Calculated properties

1. InGaZnO4 (amorphous, low density, 5.53 g/cm³), O atom (bonded to 1 In, 1 Ga and 1 Zn; 3.23 Å from the defect) at an O vacancy holding one H (charge -1; as H on metal; the missing O was bonded to 3 In and 1 Ga; nearest metals Ga at 2.0 Å, In at 2.2 Å, In at 2.3 Å, In at 2.7 Å and In at 3.0 Å): r2SCAN (remark: such values missed their lab check; a learned potential made the glass; metals trap two of the electrons, and in HSE06 such forms are almost never as stable as charge +1) quadrupole coupling C_Q of ¹⁷O 4.12 MHz, field-gradient asymmetry η 0.26